baddeleyite (zirconia), Ni incorporated on the Zr sublattice (Ni_Zr), charge -2, spin 1, about C1 symmetry, nucleus: O with 2 Zr at 2.01 to 2.09 Å and 1 Ni at 2.11 Å, 2.11 Å from the atom with the most spin / HSE06 hybrid DFT / isotropic ¹⁷O hyperfine coupling a -19.6 MHz / axial ¹⁷O hyperfine coupling b (A∥ = a + 2b) -3.50 MHz / quadrupole coupling eQVzz/h of ¹⁷O -1.76 MHz / field-gradient asymmetry η 0.29 / net spin on the atom (in its Voronoi cell) 0.033 electrons / net s spin on the atom (in its PAW sphere) 0.005 electrons